* ordered In0.5Ga0.5S in Pmn21: DFT-LDA B0 44 GPa
* ordered Sn0.1Ge0.3Si0.6 in I-4m2: HSE06 hybrid DFT E_f 0.07 eV atom⁻¹
* ordered Sc0.375In0.375Ga0.25N in P2/m, (010) biaxial strain, ε∥ = +2.4%, ε⊥ = 0: r2SCAN meta-GGA (remark: doubtful: two programs disagree under PBEsol) E(ε) − E(0) 18.62 meV/atom
* LaIr3Zn2 in P6/mmm: SevenNet-0 (machine-learned potential) (remark: without LO-TO splitting) top zone-centre optical mode 202 cm⁻¹
* ZrAuAl in P63/mmc, -3% [11-20] uniaxial strain: r2SCAN meta-GGA a-axis lattice constant 4.412 Å, cell length c 6.619 Å, calculated density 9.551 g/cm3, average nearest-neighbor distance ⟨dNN⟩ 2.672 Å, shortest Au nearest-neighbour distance 2.512 Å, longest Au–X distance (X = first-shell neighbor) 2.552 Å
* HgInAsSe in R3m: PET-OMAD-S (machine-learned potential) B0 51 GPa
* Ta2O3 in C2/c: HSE06 hybrid DFT density of states within about 0.2 eV of the Fermi energy 0.125 states/eV per atom
* HfNbRuCu in Pmmm: optB88-vdW density of states within about 0.2 eV of the Fermi energy 0.626 states/eV per atom, mean Fermi speed 4.570 10⁵ m/s